DFT results

densified a-SiO2, one H2O molecule, static, min.-energy site, 1 cell, d(center–nearest atom) = 2.65 Å in pristine glass, min. contact d(H···O) = 1.98 Å by r2SCAN+rVV10 (remark: the glass is a bond-switching model) → harmonic wavenumber of the guest with the glass held still (7th highest mode) 220 cm-1, harmonic wavenumber of the guest with the glass held still (8th highest mode) 170 cm-1, harmonic wavenumber of the guest with the glass held still (9th highest mode) 150 cm-1